GaHgInS₄ in I4̄ | r2SCAN+rVV10 | calculated VBM–CBM gap: 1.77 eV [measured: GaHgInS4 (hexagonal): band gap 2.3 eV]
Hf₅O₂ in C2/c, (510) facet | r2SCAN+rVV10 | work function: 3.94 eV
double perovskite La₂LiO₆Sb | r2SCAN meta-GGA | elongation of the crystal's equilibrium form: 1.05 | equilibrium crystal shape (ECS) flatness: 1.07 | Wulff area ratio A_{hkl}/A_total for the dominant form: 47 % | area-averaged γ of the equilibrium crystal shape (ECS): 1.042 J/m^2 | energy of formation of a 5 nm nanocrystal: -2.753 eV per atom | Wulff crystal sphericity: 0.89
Mg₂PtRa in Cmcm | r2SCAN+rVV10 | mean atomic volume: 27.6 A^3/atom
HfSi₄TiZr₄ in P4/m, (121) facet | r2SCAN meta-GGA (remark: on (121), with the saddle 1.21 eV below the gas) | r2SCAN H₂O(g) dissociative chemisorption barrier: 0.00 eV
zinc-blende GaAs in F-43m | optB86b-vdW | calculated VBM–CBM gap: 0.25 eV [measured: band gap 1.43 eV (zincblende)]
Pd3Ag in I4/mmm, (112) surface | r2SCAN meta-GGA | work function: 4.80 eV
BiHfNi in Pmma, (100) facet | the study of adsorption in HSE06 (starting from r2SCAN's structures) | HSE06-calculated hydrogen adsorption energy ΔE_H: -1.102 eV
Ba₂InIrO₆ in P3̄m1 | r2SCAN meta-GGA (remark: the magnetic order is undecided) | total magnetic moment per atom: 0.20 μB/atom
Cl₈I₃Sb in P1̄ | HSE06 hybrid DFT | calculated VBM–CBM gap: 2.17 eV
NSb₂Zr₆ in C2/m, (201) facet | r2SCAN meta-GGA | surface energy per unit area: 1.72 J/m^2
Ag₂Ba₂Te₃ in C2/m | r2SCAN meta-GGA | calculated direct band gap: 1.74 eV
As₃CuGe₂ in Cc | r2SCAN meta-GGA | lowest E_f (antisite pair): 0.79 eV
Co-åkermanite (Ca₂CoO₇Si₂), (102) facet | r2SCAN meta-GGA | surface energy per unit area: 1.07 J/m^2
BiCaIS₂ in C2/m | r2SCAN+U, scaled to measurement | Eem(Mn²⁺) from r²SCAN+U: 2.02 eV
Fe₇Mn₂ in P3̄m1, interstitial Br (Brᵢ) | r2SCAN meta-GGA (remark: with the framework broken) | E_bind (single Br interstitial): -3.75 eV